Task: estimate the scalar-relativistic MP2 result for the Co–Zr pair (neutral atoms, isolated) (vs. E_cm, classical scattering on the repulsive part of V(r), lowest state found) (remark: not checked against measurements; less sure, as one determinant describes the pair poorly; far from CCSD(T), as second order isn't enough).
Answer: momentum transfer cross-section σ_mt at a collision energy of 100 eV 3.51 Å², momentum transfer cross-section σ_mt at a collision energy of 300 eV 2.33 Å², momentum transfer cross-section σ_mt at a collision energy of 1000 eV 1.35 Å² and momentum transfer cross-section σ_mt at a collision energy of 3000 eV 0.711 Å²

Q: What does r2SCAN+rVV10+SOC give for O on As's site in free-standing monolayer arsenene (buckled honeycomb) (remark: such values missed their lab check)?
A: The transition level ε(+/0) measured from the VBM is -0.25 eV, the transition level ε(+/0) measured down from the CBM is 2.05 eV, the vacuum-referenced (+1/0) charge transition level is -5.80 eV, the transition level ε(0/-) measured from the VBM is 1.41 eV, the transition level ε(0/-) measured down from the CBM is 0.38 eV and the vacuum-referenced (0/-1) charge transition level is -4.13 eV.

Q: What does ωB97X-D3(BJ) give for gaseous Ti(NH2)(NMe2)2⁻ (triplet, anion of: amidobis(dimethylamido)titanium) (remark: a ground state's spin is unsure; the ion is at best metastable)?
A: The shortest central atom–ligand distance d(Ti–N) is 1.995 Å, the longest centre–ligand distance r_max(Ti–N) is 2.006 Å, the minimum N-Ti-N angle is 106 ° and the largest ∠N–Ti–N is 124 °.

Task: estimate the r2SCAN+rVV10 result for 6-atom Bi nucleus on a Ta(110) substrate (no chemical reaction with the support) (remark: this method missed its lab check; a larger cell may hold a lower, longer shape).
Answer: energy of the heaped or upright form less the flat-lying form 5.17 eV

Q: What does HSE06 give for wurtzite GaN with 25% Mg and 25% Zr on the cation sublattice (cell and ions relaxed to zero stress, single Ga24Mg12Zr12N48 SQS cell) (remark: not checked against measurements)?
A: The ε_11^S (static, ⊥ c) is 10.70 and the ε_33^S (static) is 15.38.

Task: estimate the LDA result for tetragonal (P42/nmc) HfO2 with Si on 12.5% of the cation sites (stress-free, one quasi-random Hf28Si4O64 cell) (remark: the same calculation in r2SCAN+rVV10 missed its lab check; the monoclinic phase is strongly distorted; the tetragonal cell is distorted, and is tetragonal only on average).
Answer: energy above the monoclinic phase 17.6 meV per formula unit

Task: estimate the RPBE//rev-vdW-DF2 result for the reaction IrH(PF3)4(g) → 1/3 Ir2P(s) + 1/3 Ir(s) + 11/3 PF3(g) + HF(g) (remark: this method missed its lab check, putting depositions too far uphill).
Answer: electronic energy change of the reaction, ΔE 1.73 eV, ΔG at 200 °C with each gas at 1 bar -1.20 eV, ΔG at 300 °C with each gas at 1 bar -1.77 eV and ΔG at 400 °C with each gas at 1 bar -2.32 eV

Task: estimate the r2SCAN on r2SCAN+rVV10 geometries result for intact adsorbed acetylacetone (enol) on clean (100)-oriented TiN surface (θ = 0.86 nm⁻²).
Answer: work function after adsorption 3.14 eV

Task: estimate the HSE06-D3(BJ) on r2SCAN+rVV10 geometries result for a 3-layer stack of WSi2N4 in AbBcBbA CaAbAaC AbBcBbA stacking (sites lettered from the bottom, anions in capitals) (remark: not checked against measurements).
Answer: electrostatic potential of the top vacuum region relative to the bottom one 0.0 mV and P_2D (out of plane, positive upward) 0.000 pC/m

Task: estimate the r2SCAN+rVV10 result for AlHMe2 adsorbed on a free monolayer of MoS2 (0.72 intact molecules per nm²).
Answer: surface distortion energy 0.01 eV, E_def(adsorbate) 0.10 eV, E_int between the deformed adsorbate and surface -0.69 eV and nonlocal correlation contribution to the adsorption energy (dispersion) -0.29 eV

Task: estimate the LC-ωPBE-D3(BJ)/SMD//B3LYP-D4 result for Ge-O bond cleavage in Ge(OH)3-OH by H3PO4 in aqueous solution (1 M etchant, 3 more waters treated explicitly, associative channel) (remark: this method missed its lab check; the change with temperature is unreliable).
Answer: log10(k_Eyring/s⁻¹) per bond at 80 °C with 1 mol/L etchant 5.2 and log10(k_Eyring/s⁻¹) per bond at 160 °C with 1 mol/L etchant 4.6

Task: estimate the r2SCAN result for Na(i) in cuprite Cu2O.
Answer: d_min(Na–O), q = +1 2.23 Å

Task: estimate the HSE06 (partly with r2SCAN force constants) + T-matrix and Boltzmann transport result for oxygen vacancies in corundum (Al2O3) (defect charge +2, concentration 1e20 cm⁻³, carrier-phonon scattering not included) (remark: the same calculation in r2SCAN missed its lab check on dopants that give free carriers; the defect's scattering is probably a little low; a lower structure may have been missed; this charge state may not be the stable one).
Answer: mean phonon-defect scattering rate τ⁻¹ at a frequency of 2 THz 1.1 ns⁻¹, mean phonon-defect scattering rate τ⁻¹ at a frequency of 3 THz 5.8 ns⁻¹, mean phonon-defect scattering rate τ⁻¹ at a frequency of 4 THz 18 ns⁻¹, mean phonon-defect scattering rate τ⁻¹ at a frequency of 6 THz 90 ns⁻¹, mean phonon-defect scattering rate τ⁻¹ at a frequency of 8 THz 130 ns⁻¹ and mean phonon-defect scattering rate τ⁻¹ at a frequency of 12 THz 160 ns⁻¹

Task: estimate the HSE06 result for V(Si) in 3C-SiC (M_tot = 1 μ_B at q = +1, M_tot = 0 μ_B at q = 0) (remark: the same atoms are lower as another defect; may be a broken-symmetry spin state; the spin is unsure).
Answer: transition level ε(+/0) measured from the VBM 0.08 eV and transition level ε(+/0) measured down from the CBM 2.15 eV

Q: What does LAK + defect scattering theory give for off-center Cl on Al's site in Al2Sc (space group #227) (remark: not checked against measurements)?
A: The residual resistivity per atomic percent in the dilute limit is 28.4 μΩ cm per at.%.

Q: What does ωB97M-V//ωB97X-D3(BJ) give for gaseous Hf(EtCp)(NMe2)3 (name: tris(dimethylamido)(ethylcyclopentadienyl)hafnium)?
A: The N 2p character of the vertically ionized orbital is 69 %, the H 1s character of the vertically ionized orbital is 16 %, the C 2p character of the vertically ionized orbital is 10 % and the r_rms (ionized orbital, vertical ionization) is 2.1 Å.